We ran LAK on r2SCAN geometries on a Zn atom (neighbours O at 1.90 and 1.95 Å; nearest metal Ga at 2.82 Å; 1.78 Å from the defect) at an O vacancy holding one H (charge 0; as H on metal; the missing O was bonded to 1 Ga and 3 Zn; nearest metals Zn at 1.8 Å, Ga at 1.8 Å, Zn at 2.9 Å, Zn at 3.4 Å and Zn at 3.4 Å) in non-crystalline In–Ga–Zn oxide with [In]:[Ga]:[Zn] = 1:1:2 (remark: not checked against measurements; a learned potential made the glass; the isotropic part lacks core polarization; this form is never the stable one in HSE06) and found that its isotropic ⁶⁷Zn hyperfine coupling is 255 MHz, its principal ⁶⁷Zn hyperfine value (smallest in size) is 241 MHz, its principal ⁶⁷Zn hyperfine value (middle in size) is 248 MHz and its principal ⁶⁷Zn hyperfine value (largest in size) is 274 MHz.

When a Zn atom (neighbours O at 1.97, 2.00, 2.10 and 2.18 Å; H at 1.70 Å; nearest metal In at 3.16 Å; 1.7 Å from the defect) at interstitial H (charge 0; as H on metal; nearest metals Zn at 1.7 Å, Zn at 2.0 Å, In at 2.9 Å, In at 3.0 Å and In at 3.2 Å) in non-crystalline In–Ga–Zn oxide with [In]:[Ga]:[Zn] = 3:1:1 is calculated with LAK on r2SCAN geometries (remark: a learned potential made the glass; the structure isn't a minimum in HSE06; the isotropic part lacks core polarization; this form is never the stable one in HSE06), the isotropic ⁶⁷Zn hyperfine coupling is 13.1 MHz, the principal ⁶⁷Zn hyperfine value (smallest in size) is -2.7 MHz, the principal ⁶⁷Zn hyperfine value (middle in size) is 6.8 MHz and the principal ⁶⁷Zn hyperfine value (largest in size) is 35.2 MHz.

When a Zn atom (neighbours O at 1.84, 1.89 and 1.91 Å; nearest metal Zn at 2.97 Å; 4.65 Å from the defect) at an O vacancy (charge +1; the missing O was bonded to 1 Ga and 3 Zn; nearest metals Zn at 1.8 Å, Ga at 1.8 Å, Zn at 2.4 Å, Zn at 2.7 Å and Zn at 3.3 Å) in non-crystalline In–Ga–Zn oxide with [In]:[Ga]:[Zn] = 1:3:6 is calculated with HSE06 on r2SCAN geometries (remark: not checked against measurements; a learned potential made the glass; the isotropic part lacks core polarization; this form is never the stable one in HSE06), the isotropic ⁶⁷Zn hyperfine coupling is 14.0 MHz, the principal ⁶⁷Zn hyperfine value (smallest in size) is 12.9 MHz, the principal ⁶⁷Zn hyperfine value (middle in size) is 13.6 MHz and the principal ⁶⁷Zn hyperfine value (largest in size) is 15.4 MHz.

We ran r²SCAN on a Zn atom (neighbours O at 1.99, 2.05, 2.06 and 2.08 Å; H at 1.60 Å; nearest metal Ga at 2.79 Å; 1.6 Å from the defect) at interstitial H (charge 0; as H on metal; nearest metals Zn at 1.6 Å, Ga at 2.6 Å, Zn at 3.2 Å, Ga at 3.4 Å and In at 3.4 Å) in non-crystalline In–Ga–Zn oxide with [In]:[Ga]:[Zn] = 1:2:1 (remark: a learned potential made the glass; the structure isn't a minimum in HSE06; the isotropic part lacks core polarization; this form is never the stable one in HSE06) and found that its isotropic ⁶⁷Zn hyperfine coupling is -39.4 MHz, its principal ⁶⁷Zn hyperfine value (smallest in size) is -16.8 MHz, its principal ⁶⁷Zn hyperfine value (middle in size) is -34.2 MHz and its principal ⁶⁷Zn hyperfine value (largest in size) is -67.1 MHz.

When a Zn atom (neighbours O at 1.90, 1.92 and 1.98 Å; H at 1.72 Å; nearest metal Ga at 2.85 Å; 1.72 Å from the defect) at interstitial H (charge 0; as H on metal; nearest metals Zn at 1.6 Å, Zn at 1.7 Å, Zn at 2.6 Å, Zn at 2.7 Å and Ga at 3.3 Å) in amorphous Ga-Zn mixed oxide with a molar Ga-to-Zn ratio of 1:5 is calculated with r²SCAN (remark: a learned potential made the glass; the structure isn't a minimum in HSE06; the isotropic part lacks core polarization; this form is never the stable one in HSE06), the isotropic ⁶⁷Zn hyperfine coupling is -30.9 MHz, the principal ⁶⁷Zn hyperfine value (smallest in size) is -23.3 MHz, the principal ⁶⁷Zn hyperfine value (middle in size) is -28.5 MHz and the principal ⁶⁷Zn hyperfine value (largest in size) is -40.8 MHz.

We ran HSE06 on r2SCAN geometries on a Zn atom (neighbours O at 1.91, 1.91, 1.93 and 2.09 Å; nearest metal Zn at 2.87 Å; 2.53 Å from the defect) at interstitial H (charge 0; as H on metal; nearest metals Zn at 1.8 Å, In at 2.4 Å, Zn at 2.5 Å, In at 2.9 Å and Ga at 3.2 Å) in low-density a-InGaZnO4 (ρ = 5.53 g/cm³) (remark: a learned potential made the glass; the isotropic part lacks core polarization; this form is never the stable one in HSE06) and found that its isotropic ⁶⁷Zn hyperfine coupling is -7.7 MHz, its principal ⁶⁷Zn hyperfine value (smallest in size) is -7.3 MHz, its principal ⁶⁷Zn hyperfine value (middle in size) is -7.8 MHz and its principal ⁶⁷Zn hyperfine value (largest in size) is -8.0 MHz.

When a Zn atom (neighbours O at 1.92, 1.95 and 2.03 Å; nearest metal Zn at 2.98 Å; 1.91 Å from the defect) at an O vacancy (charge +1; the missing O was bonded to 2 Ga and 1 Zn; nearest metals Zn at 1.9 Å, Ga at 1.9 Å, Ga at 2.5 Å, Ga at 3.1 Å and Ga at 3.2 Å) in amorphous Ga-Zn mixed oxide with a molar Ga-to-Zn ratio of 2:1 is calculated with HSE06 on r2SCAN geometries (remark: not checked against measurements; a learned potential made the glass; the isotropic part lacks core polarization; this form is never the stable one in HSE06), the isotropic ⁶⁷Zn hyperfine coupling is 127 MHz, the principal ⁶⁷Zn hyperfine value (smallest in size) is 119 MHz, the principal ⁶⁷Zn hyperfine value (middle in size) is 122 MHz and the principal ⁶⁷Zn hyperfine value (largest in size) is 139 MHz.

When a Zn atom (neighbours O at 1.90, 1.94 and 2.07 Å; nearest metal Zn at 2.76 Å; 1.7 Å from the defect) at an O vacancy (charge +1; the missing O was bonded to 1 In and 3 Zn; nearest metals Zn at 1.7 Å, Zn at 1.7 Å, Zn at 1.9 Å, In at 2.4 Å and Ga at 3.6 Å) in amorphous In-Ga-Zn oxide (In:Ga:Zn = 1:1:4) is calculated with HSE06 on r2SCAN geometries (remark: not checked against measurements; a learned potential made the glass; the isotropic part lacks core polarization; this form is never the stable one in HSE06), the isotropic ⁶⁷Zn hyperfine coupling is 69.0 MHz, the principal ⁶⁷Zn hyperfine value (smallest in size) is 58.7 MHz, the principal ⁶⁷Zn hyperfine value (middle in size) is 65.3 MHz and the principal ⁶⁷Zn hyperfine value (largest in size) is 82.9 MHz.

We ran LAK on r2SCAN geometries on a Zn atom (neighbours O at 1.97, 1.97, 1.99 and 2.01 Å; nearest metal Zn at 2.75 Å; 2.27 Å from the defect) at interstitial H (charge 0; as H on metal; nearest metals Zn at 1.7 Å, In at 2.0 Å, Zn at 2.3 Å, In at 2.8 Å and In at 2.9 Å) in amorphous In-Zn mixed oxide with a molar In-to-Zn ratio of 1:2 (remark: a learned potential made the glass; the structure isn't a minimum in HSE06; the isotropic part lacks core polarization; this form is never the stable one in HSE06) and found that its isotropic ⁶⁷Zn hyperfine coupling is -10.6 MHz, its principal ⁶⁷Zn hyperfine value (smallest in size) is -9.2 MHz, its principal ⁶⁷Zn hyperfine value (middle in size) is -10.4 MHz and its principal ⁶⁷Zn hyperfine value (largest in size) is -12.1 MHz.

We ran r²SCAN on a Zn atom (neighbours O at 1.90, 1.96, 1.98, 2.11 and 2.30 Å; nearest metal Ga at 2.70 Å; 5.19 Å from the defect) at an O vacancy (charge +1; the missing O was bonded to 1 In, 1 Ga and 1 Zn; nearest metals Ga at 1.7 Å, In at 2.0 Å, Zn at 2.5 Å, Ga at 3.2 Å and Ga at 3.5 Å) in non-crystalline In–Ga–Zn oxide with [In]:[Ga]:[Zn] = 1:4:1 (remark: not checked against measurements; a learned potential made the glass; the isotropic part lacks core polarization; this form is never the stable one in HSE06) and found that its isotropic ⁶⁷Zn hyperfine coupling is 9.1 MHz, its principal ⁶⁷Zn hyperfine value (smallest in size) is 8.1 MHz, its principal ⁶⁷Zn hyperfine value (middle in size) is 8.4 MHz and its principal ⁶⁷Zn hyperfine value (largest in size) is 10.7 MHz.

We ran HSE06 on r2SCAN geometries on a Zn atom (neighbours O at 1.88, 1.90 and 1.98 Å; H at 1.75 Å; nearest metal Ga at 2.98 Å; 1.75 Å from the defect) at an O vacancy holding one H (charge 0; as H on metal; the missing O was bonded to 2 In and 1 Zn; nearest metals In at 1.8 Å, Zn at 2.0 Å, In at 2.2 Å, In at 3.5 Å and Ga at 3.5 Å) in non-crystalline In–Ga–Zn oxide with [In]:[Ga]:[Zn] = 4:2:3 (remark: not checked against measurements; a learned potential made the glass; it may ionize in a larger cell; the isotropic part lacks core polarization; this form is never the stable one in HSE06) and found that its isotropic ⁶⁷Zn hyperfine coupling is 24.2 MHz, its principal ⁶⁷Zn hyperfine value (smallest in size) is 17.0 MHz, its principal ⁶⁷Zn hyperfine value (middle in size) is 18.8 MHz and its principal ⁶⁷Zn hyperfine value (largest in size) is 37.0 MHz.

When a Zn atom (neighbours O at 1.92, 2.00, 2.02 and 2.04 Å; nearest metal Zn at 2.74 Å; 2.19 Å from the defect) at an O vacancy (charge +1; the missing O was bonded to 1 Ga and 3 Zn; nearest metals Zn at 1.6 Å, Zn at 1.9 Å, Zn at 2.2 Å, Ga at 3.2 Å and Zn at 3.2 Å) in amorphous Ga-Zn mixed oxide with a molar Ga-to-Zn ratio of 1:2 is calculated with r²SCAN (remark: not checked against measurements; a learned potential made the glass; the isotropic part lacks core polarization; this form is never the stable one in HSE06), the isotropic ⁶⁷Zn hyperfine coupling is 16.9 MHz, the principal ⁶⁷Zn hyperfine value (smallest in size) is 12.7 MHz, the principal ⁶⁷Zn hyperfine value (middle in size) is 15.3 MHz and the principal ⁶⁷Zn hyperfine value (largest in size) is 22.7 MHz.